crystal, space group, case, method, remark, total magnetization of the cell [μ_B], largest atomic spin magnetic moment [μ_B]
Sc2CdSe4, I41/amd, "Ti substituting for Sc, 1 in 8", PBEsol, "doubtful: the moment doesn't fit the electron count, so bands are partly filled on this k-mesh", 0.889, 0.616
Ge1 Si5, Cc, "neutral missing silicon atom (site 1 of 5), 72-atom supercell", r2SCAN, "doubtful: the moment doesn't fit the electron count, so bands are partly filled on this k-mesh", 1, 0.174
Al1 In1 N4 Sc2, P4/mmm, "neutral missing indium atom, 32-atom supercell", PBEsol, doubtful, 0.328, 0.046
BaPb2S3, P-3m1, "neutral Pb-on-S antisite (next to 6 Pb), 24-atom cell", HLE17, -, 1.994, 0.492
c-boron nitride, -, "platinum-on-boron substitution, substitution level 1/27", LDA, "doubtful: the moment doesn't fit the electron count, so bands are partly filled on this k-mesh", 0.653, 0.166
cubic perovskite rubidium nickel fluoride, -, "neutral missing nickel atom, 30-atom supercell", PBEsol, "doubtful: the moment doesn't fit the electron count, so bands are partly filled on this k-mesh", 1.435, 1.670
C4 Cr1 Mo1 Ti2, P-1, "neutral missing titanium atom, 32-atom supercell", PBEsol, -, 0.000, 0.000
H1 K3 Te1, Pm-3m, "neutral missing potassium atom, 40-atom supercell", r2SCAN, -, 1, 0.111
Hf4S3Se4Te, Pm, "neutral S vacancy (site 2 of 3), 24-atom cell", TM, "doubtful: the moment doesn't fit the electron count, so bands are partly filled on this k-mesh", 1.472, 0.226
Ge1 Si1, Cm, "manganese-on-silicon substitution (next to 3 Ge and 1 Si), substitution level 1/18", AM05, -, 3, 3.476
LuPO4, I41/a, "Ba substituting for Lu, 1 in 4", PBEsol, -, 1, 0.167
Ag2Cr2O7 (silver dichromate), C2/m, "calcium-on-silver substitution, substitution level 1/6", r2SCAN+rVV10, -, 1, 0.253